First-principles data

* rhombohedral BiScSTe2 (R3m, no. 160): LDA elastic stiffness constant C33 73.09 GPa, elastic stiffness constant C44 33.62 GPa, ν_H 0.248
* orthorhombic HfTiN (Cmmm, no. 65): PET-OMat-S (machine-learned potential) mean atomic volume 13.9 Å^3/atom
* hexagonal FePtSb (P-62m, no. 189): vdW-DF DOS near E_F (about ±0.2 eV) 1.104 states/eV per atom, spin polarization ratio near the Fermi energy -62.32 %, maximum atom-resolved spin moment 2.708 Bohr magnetons
* rhombohedral MgHgSeTe (R3m, no. 160): GGA-PBEsol mean atomic volume 30.5 Å^3/atom
* SnBi2Se4, ultrathin sheet: LDA (remark: doubtful) vacuum work function 5.14 eV
* trigonal TiMoS2Se2 (P3m1, no. 156): vdW-DF-cx theoretical band-gap energy 0.00 eV
* tetragonal NbAl3 (I4/mmm, no. 139): r²SCAN formation energy per atom -0.40 eV per atom
* orthorhombic ZrRuCo5Ge6 (Cmm2, no. 35), biaxial ε_∥ = -3%, (010) plane: MACE-MPA-0 (machine-learned potential) mean atomic volume 13.2 Å^3/atom
* wurtzite GaN, uniaxial [11-20] strain of +1%: GW (G0W0@PBE) theoretical band-gap energy 2.65 eV; vs experimental value: unstrained GaN (P63mc): band gap 3.39 eV (bulk)
* orthorhombic Ga2Al3Sb5 (Imm2, no. 44), biaxial ε_∥ = -0.75%, (100) plane: r²SCAN hole eff. mass (directional harmonic avg.) 0.157 m0, ΔE vs. the undeformed cell 1.288 meV/atom, average in-plane stress (tensile positive) -0.908 GPa
* tetragonal TaSbS5 (I4mm, no. 107): SevenNet-l3i5 (machine-learned potential) (remark: without LO-TO splitting) ω_max(Γ) 499 cm^-1
* hexagonal NaScF4 (P-6, no. 174): r²SCAN (remark: doubtful) CBM effective mass 8.30 m0